Simulation summary

compound; symmetry; system; method; remark; result
ordered Hf₀.₅Zr₀.₅O₂; Pc; W_Hf–Hᵢ complex, polar orthorhombic phase, Hf and Zr in alternate (001) planes, charge +1, spin 1, about C1 symmetry, nucleus: Hf with 7 O at 2.04 to 2.24 Å, 3.42 Å from the atom with the most spin; DFT-HSE06; "hardly checked against measurements for such a metal; the isotropic part lacks core polarization"; "isotropic ¹⁷⁷Hf hyperfine coupling a 9.15 MHz; axial ¹⁷⁷Hf hyperfine coupling b (A∥ = a + 2b) 0.41 MHz"
4H-silicon carbide; P6₃mc; Mg_Si–Fᵢ complex, 4H polytype, charge 0, Cs symmetry, local vibrational mode: the highest of 6, mostly of atoms other than the defect's F and Mg; DFT-r2SCAN; may lie within the host's longitudinal optical band; "share of the mode's kinetic energy (on a C 2.01 Å from the defect's Mg) 0.34; share of the mode's kinetic energy (on a C 2.02 Å from the defect's Mg) 0.28"
a-InZnO (In:Zn = 1:2); -; "H atom (of a hydroxyl; nearest O at 0.971 and 2.17 Å; its O has Zn at 2.05 Å (which has 4 O), Zn at 2.12 Å (4 O), In at 2.25 Å (6 O)) at interstitial H (charge +1; as a hydroxyl; nearest metals Zn at 2.4 Å, Zn at 2.5 Å, In at 2.7 Å, In at 2.7 Å and Zn at 3.0 Å)"; HSE06 on r2SCAN geometries; "such values missed their lab check, which had only other elements; a learned potential made the glass"; "quadrupole coupling C_Q of ²H 0.288 MHz; field-gradient asymmetry η 0.04"
a 4-atom Ag cluster on bare rutile TiO2(110); -; lowest flat-lying form; r2SCAN+rVV10; depends on the slab's thickness; "shortest Ag-Ag distance within the cluster 2.65 Å; shortest distance to a surface O atom 2.29 Å; net Bader charge on the cluster 0.93 e; net Hirshfeld spin moment on the cluster 0.6 μB; adhesion energy against the free cluster frozen in this shape (positive if bound) 3.07 eV"
H₂* → 2 H* on Al/Co-terminated CoAl(110) with 7.7 Cl atoms per nm² preadsorbed; -; slab cell with a surface area of 0.91 nm²; rev-vdW-DF2; "this method missed its lab check on clean surfaces' barriers; it may split as it lands; the program warned about an electronic state"; activation barrier from the adsorbed reactant 1.21 eV
a-InGaO (In:Ga = 1:1); -; "In atom (bonded to 5 O; 2.80 Å from the defect) at interstitial H (charge +1; as a hydroxyl; nearest metals Ga at 2.4 Å, Ga at 2.4 Å, In at 2.8 Å, In at 2.9 Å and Ga at 3.0 Å)"; HSE06 on r2SCAN geometries; "such values missed their lab check, which had only other elements; a learned potential made the glass; includes a lasting rearrangement of the glass"; quadrupole coupling C_Q of ¹¹⁵In 135 MHz
a-InGaZnO₄; -; O atom (neighbours Ga at 1.87 Å (which has 4 O), In at 2.09 Å (6 O), In at 2.22 Å (6 O)), defect-free quenched configuration #8, spectral broadening 1 eV, measured ZnO peak used as the energy calibration standard; r2SCAN with a full core hole; "such values missed their lab check; a learned potential made the glass"; "onset of the O K-edge absorption (where the cross-section reaches 0.25 Mb) 531.51 eV; centroid of the O K-edge absorption (over 528 to 548 eV) 538.54 eV; peak energy of the O K-edge absorption (1st of 3 peaks) 533.1 eV; peak energy of the O K-edge absorption (2nd of 3 peaks) 537.0 eV; peak energy of the O K-edge absorption (3rd of 3 peaks) 545.2 eV"
isolated Pt adatom on Mg(0001) at an A step (square microfacet); -; -; DFT-PBEsol; "the same calculation in r2SCAN+rVV10 missed its lab check on metal adatoms; the adatom is metastable, as it's lower once it enters or rearranges the surface"; adsorption energy at the step's foot, from the free atom (negative if bound) -7.258 eV
free-standing (1̄11) slab of monoclinic (P21/c) HfO₂ with 6 cation layers; -; H₂O uptake: 2 per 44 Å² per face; r2SCAN+rVV10; not checked against measurements; "change from the bulk in the spacing between cation layers 1 and 2 (counted from the surface, mean of both faces) 0.1 %; change from the bulk in the spacing between cation layers 2 and 3 (counted from the surface, mean of both faces) 0.2 %; change from the bulk in the spacing between cation layers 3 and 4 (counted from the surface, mean of both faces) 0.1 %"
α-cristobalite SiO₂(101) terminated by 4.9 non-geminal single silanol groups per nm²; -; "reaction O-SiH2Me* + O3 → O-SiH2(OOOMe)* (oxidant's insertion; following O-H* + SiH3Me → O-SiH2Me* + H2; the grafted Si is bonded to one O of the surface), in-plane supercell area 1.63 nm²"; transition-state theory on ωB97M-V//r2SCAN+rVV10; "not checked against measurements; a lower path may exist; one determinant describes ozone poorly"; "log10 of the rate constant of crossing the barrier in s⁻¹ (from the adsorbed state, 300 °C) 0.6; log10 of the rate constant of crossing the barrier in s⁻¹ (from the adsorbed state, 400 °C) 2.2"
amorphous In-Ga-Zn oxide (In:Ga:Zn = 5:1:6); -; "O atom (bonded to 3 In and 1 Ga; 3.88 Å from the defect) at interstitial H (charge -1; as H on metal; nearest metals Zn at 1.6 Å, In at 2.0 Å, Zn at 2.4 Å, Zn at 2.6 Å and Zn at 3.2 Å)"; DFT-r2SCAN; "not checked against measurements; a learned potential made the glass; usually not the lowest form at this charge; includes a lasting rearrangement of the glass; without the cell's charged background, about 0.2 eV higher per unit of positive charge; with the core hole its sign may differ"; "initial-state O 1s binding-energy shift (relative to its element's mean in the defect-free film) -0.04 eV; initial-state O 1s binding-energy shift (relative to the same atom without the defect) -0.56 eV"
Hf–O bond cleavage in Hf(OH)₃-OHf(OH)₃ (a cluster model of HfO₂) by H₂SO₄ in aqueous solution; -; extra explicit H2O: 3, etchant: 1 mol/L, preassociated, pathway: metal binds incoming ligand first; LC-ωPBE-D3(BJ)/SMD//B3LYP-D4; "this method missed its lab check; includes the metal's uptake of water; the metal may hold too few waters; forms with a further bridge, which can be much lower, were left out"; Gibbs energy of the first transition state relative to the separated reactants (Hf-O forms, 25 °C) -133.6 kJ/mol
gaseous CoH(cod); -; name: (1,5-cyclooctadiene)hydridocobalt; B2GP-PLYP-D3(BJ)//ωB97X-D3(BJ); "the singlet is spin-contaminated, so the true gap may differ much; a ground state's spin is unsure; spin-contaminated; an electronic state is unsure"; electronic energy of the singlet relative to the triplet -0.25 eV
β-Si₃N₄(0001) (6.0 NH₂/nm², 6.0 NH/nm²); -; "Cl atom (bonded to Nb; accepting 2 H bonds from N; one of 5 alike) of intact adsorbed NbCl5, adsorbed at an areal density of 0.67/nm²"; PBEsol ΔSCF on r2SCAN+rVV10 geometries; "not checked against measurements; less sure, as electrons probably drifted into a level that the hole pulls down"; core-level Cl 2p3/2 binding-energy shift (relative to Cl bonded to Nb in gaseous NbCl5, a mean over 5 such atoms) -2.84 eV
Al(acac)Cl2 adsorbed on Al/Cu-terminated θ-CuAl2(101); -; acac: acetylacetonate; rev-vdW-DF2; some starts fell apart, so it may be short-lived; "zero-point energy change on adsorption -0.02 eV; net Bader charge on the adsorbate -1.41 e; work function change on adsorption (one adsorbate per 1.88 nm²) 0.09 eV; highest harmonic wavenumber of the adsorbate 3055 cm-1"
zircon (ZrSiO₄); -; P_Si–Hᵢ complex, charge -2, C1 symmetry, atom: the defect's H, with 1 P as neighbours; DFT-r2SCAN; the structure may be metastable in r2SCAN; "on-site force constant (stiffest axis, with all other atoms held) 23.5 eV/Å²; on-site force constant (middle axis, with all other atoms held) 8.19 eV/Å²; on-site force constant (softest axis, with all other atoms held) 1.63 eV/Å²; harmonic zero-point energy with H less that with D 83 meV"